Calculated properties

Q: What does r²SCAN+rVV10//rev-vdW-DF2 give for CH3CH2I on the (111) surface of rhodium precovered with 5.0 iodine atoms per nm² (1.01 nm² surface supercell) (remark: the same calculation in rev-vdW-DF2 missed its lab check on clean surfaces; the slab's lower magnetic state isn't used)?
A: The ΔE_ads (negative for stable adsorption) is -0.73 eV and the ΔΔE_ads vs. clean surface (positive = weaker binding) is 0.84 eV.